DFT results

r2SCAN + harmonic transition-state theory predicts that a Si dangling bond (backed by two O and one Si) near the interface of SiO2 on Si(001) (model 2) (0.9 Å into the amorphous SiO2 from interface 1, total charge 0, reaction: Si-H + H′2 → Si-H′ + HH′) (remark: one path at one site in one model; only H's modes are counted; no tunnelling; the same calculation in HSE06 missed its lab check) has a hydrogen-to-deuterium isotope effect on the forward reaction rate at 125 °C of 2.1, a hydrogen-to-deuterium isotope effect on the forward reaction rate at 400 °C of 2.1, a hydrogen-to-deuterium isotope effect on the backward reaction rate at 125 °C of 1.9 and a hydrogen-to-deuterium isotope effect on the backward reaction rate at 400 °C of 2.0.
r2SCAN + harmonic transition-state theory predicts that oxygen vacancy near the a-SiO2/a-InGaZnO4 interface (model 2) (1.3 Å into the amorphous InGaZnO4 from interface 2, total charge +1, reaction: H in the O vacancy → the vacancy + H on a nearby anion) (remark: one path at one site in one model; only H's modes are counted, with one too many at the saddle; no tunnelling; not checked against measurements) has a hydrogen-to-deuterium isotope effect on the forward reaction rate at 125 °C of 0.4 and a hydrogen-to-deuterium isotope effect on the forward reaction rate at 400 °C of 0.6.
r2SCAN + harmonic transition-state theory gives a C dangling bond (backed by three Si, a C adatom over a second-layer C) near the interface of nitrided SiO2 on the polar faces of 4H-SiC (0.5 Å into the amorphous SiO2 from interface 1, the Si face, (0001), of 4H-SiC against nitrided SiO2, total charge 0, reaction: C• + H2 → C-H + H) (remark: one path at one site in one model; only H's modes are counted; no tunnelling; the same calculation in HSE06 missed its lab check) a hydrogen-to-deuterium isotope effect on the forward reaction rate at 125 °C of 3.5, a hydrogen-to-deuterium isotope effect on the forward reaction rate at 400 °C of 2.6, a hydrogen-to-deuterium isotope effect on the backward reaction rate at 125 °C of 2.4 and a hydrogen-to-deuterium isotope effect on the backward reaction rate at 400 °C of 1.9.
r2SCAN + harmonic transition-state theory predicts that a missing O atom near the interface of Al2O3 on In0.5Ga0.5As(001) terminated by cations (0.1 Å into the In0.5Ga0.5As from interface 1, the upper cation-terminated (001) face of In0.5Ga0.5As against Al2O3, total charge +1, reaction: H in the O vacancy → the vacancy + H on a nearby anion) (remark: one path at one site in one model; only H's modes are counted; no tunnelling; not checked against measurements) has a hydrogen-to-deuterium isotope effect on the forward reaction rate at 125 °C of 2.0, a hydrogen-to-deuterium isotope effect on the forward reaction rate at 400 °C of 1.6, a hydrogen-to-deuterium isotope effect on the backward reaction rate at 125 °C of 5.7 and a hydrogen-to-deuterium isotope effect on the backward reaction rate at 400 °C of 2.9.
r2SCAN + harmonic transition-state theory predicts that a Ge dangling bond back-bonded to three O atoms near the GeO2/Ge(001) interface (3.7 Å into the amorphous GeO2 from interface 2, total charge 0, reaction: Ge• + H2 → Ge-H + H) (remark: one path at one site in one model; only H's modes are counted; no tunnelling; not checked against measurements) has a hydrogen-to-deuterium isotope effect on the forward reaction rate at 125 °C of 4.2, a hydrogen-to-deuterium isotope effect on the forward reaction rate at 400 °C of 2.7, a hydrogen-to-deuterium isotope effect on the backward reaction rate at 125 °C of 1.6 and a hydrogen-to-deuterium isotope effect on the backward reaction rate at 400 °C of 1.5.
r2SCAN + harmonic transition-state theory gives O vacancy near the amorphous HfO2/amorphous InGa3Zn2O8 interface (1.4 Å into the amorphous InGa3Zn2O8 from interface 1, total charge +1, reaction: H in the O vacancy → the vacancy + H on a nearby anion) (remark: one path at one site in one model; only H's modes are counted; no tunnelling; not checked against measurements) a hydrogen-to-deuterium isotope effect on the forward reaction rate at 125 °C of 2.2, a hydrogen-to-deuterium isotope effect on the forward reaction rate at 400 °C of 1.8, a hydrogen-to-deuterium isotope effect on the backward reaction rate at 125 °C of 4.8 and a hydrogen-to-deuterium isotope effect on the backward reaction rate at 400 °C of 2.6.
r2SCAN + harmonic transition-state theory predicts that an O vacancy near the interface of amorphous Al2O3 on amorphous InGa3Zn2O8 (2.3 Å into the amorphous InGa3Zn2O8 from interface 2, total charge +2, reaction: H in the O vacancy + H on a nearby anion → the vacancy + H2) (remark: one path at one site in one model; the H2 is bound to the site; more than one step, with one saddle converged; the reactants have a lower arrangement; only H's modes are counted, with one too many at the saddle; no tunnelling; not checked against measurements) has a hydrogen-to-deuterium isotope effect on the forward reaction rate at 125 °C of 1.8 and a hydrogen-to-deuterium isotope effect on the forward reaction rate at 400 °C of 1.3.
r2SCAN + harmonic transition-state theory predicts that an N DB with two Al back bonds and one Ga back bond near the Si3N4/Al0.25Ga0.75N interfaces on the polar faces (0.8 Å into the Al0.25Ga0.75N from interface 2, the N face, (000-1), of Al0.25Ga0.75N against Si3N4, total charge 0, reaction: N-H + H′2 → N-H′ + HH′) (remark: one path at one site in one model; an end point may not be fully relaxed; more than one step, with one saddle converged; only H's modes are counted; no tunnelling; not checked against measurements) has a hydrogen-to-deuterium isotope effect on the forward reaction rate at 125 °C of 3.9 and a hydrogen-to-deuterium isotope effect on the forward reaction rate at 400 °C of 2.4.
r2SCAN + harmonic transition-state theory gives O vacancy near the amorphous Al2O3/amorphous InGaZn4O7 interface (1.0 Å into the amorphous InGaZn4O7 from interface 1, total charge +2, reaction: H in the O vacancy + H on a nearby anion → the vacancy + H2) (remark: one path at one site in one model; only H's modes are counted; no tunnelling; not checked against measurements) a hydrogen-to-deuterium isotope effect on the forward reaction rate at 125 °C of 3.2, a hydrogen-to-deuterium isotope effect on the forward reaction rate at 400 °C of 2.1, a hydrogen-to-deuterium isotope effect on the backward reaction rate at 125 °C of 1.6 and a hydrogen-to-deuterium isotope effect on the backward reaction rate at 400 °C of 1.8.
r2SCAN + harmonic transition-state theory predicts that a Si dangling bond back-bonded to three O atoms near the interface of SiO2 on Si0.5Ge0.5(001) strained to Si (3.6 Å into the amorphous SiO2 from interface 2, total charge 0, reaction: Si• + H2 → Si-H + H) (remark: one path at one site in one model; only H's modes are counted; no tunnelling; the same calculation in HSE06 missed its lab check) has a hydrogen-to-deuterium isotope effect on the forward reaction rate at 125 °C of 5.1, a hydrogen-to-deuterium isotope effect on the forward reaction rate at 400 °C of 3.0, a hydrogen-to-deuterium isotope effect on the backward reaction rate at 125 °C of 2.3 and a hydrogen-to-deuterium isotope effect on the backward reaction rate at 400 °C of 1.8.
r2SCAN + harmonic transition-state theory predicts that O vacancy near the amorphous HfO2/amorphous InGaZn4O7 interface (1.0 Å into the amorphous HfO2 from interface 1, total charge 0, reaction: the O vacancy + H2 → 2 H on its cations) (remark: one path at one site in one model; only H's modes are counted; no tunnelling; not checked against measurements) has a hydrogen-to-deuterium isotope effect on the forward reaction rate at 125 °C of 1.8, a hydrogen-to-deuterium isotope effect on the forward reaction rate at 400 °C of 1.8, a hydrogen-to-deuterium isotope effect on the backward reaction rate at 125 °C of 1.3 and a hydrogen-to-deuterium isotope effect on the backward reaction rate at 400 °C of 1.3.
r2SCAN + harmonic transition-state theory gives near-interface V_O, SiO2 on the polar faces of GaN (0.7 Å into the amorphous SiO2 from interface 1, the Ga face, (0001), of GaN against SiO2, total charge +1, reaction: H in the O vacancy → the vacancy + H on a nearby anion) (remark: one path at one site in one model; only H's modes are counted; no tunnelling; not checked against measurements) a hydrogen-to-deuterium isotope effect on the forward reaction rate at 125 °C of 1.8, a hydrogen-to-deuterium isotope effect on the forward reaction rate at 400 °C of 1.5, a hydrogen-to-deuterium isotope effect on the backward reaction rate at 125 °C of 3.2 and a hydrogen-to-deuterium isotope effect on the backward reaction rate at 400 °C of 2.1.
r2SCAN + harmonic transition-state theory gives an O vacancy near the interface of amorphous HfO2 on amorphous In3GaZn2O8 (2.0 Å into the amorphous HfO2 from interface 1, total charge +1, reaction: H in the O vacancy → the vacancy + H on a nearby anion) (remark: one path at one site in one model; may include a change elsewhere in the stack; only H's modes are counted; no tunnelling; not checked against measurements) a hydrogen-to-deuterium isotope effect on the forward reaction rate at 125 °C of 1.5 and a hydrogen-to-deuterium isotope effect on the forward reaction rate at 400 °C of 1.5.
r2SCAN+rVV10 + harmonic transition-state theory gives a vacant O site near the amorphous HfO2/monolayer MoS2 interface (1.1 Å into the amorphous HfO2 from interface 1, total charge +2, reaction: H in the O vacancy + H on a nearby anion → the vacancy + H2) (remark: one path at one site in one model; may include a change elsewhere in the stack; the reactants have a lower arrangement; only H's modes are counted; no tunnelling; not checked against measurements) a hydrogen-to-deuterium isotope effect on the forward reaction rate at 125 °C of 3.2 and a hydrogen-to-deuterium isotope effect on the forward reaction rate at 400 °C of 2.2.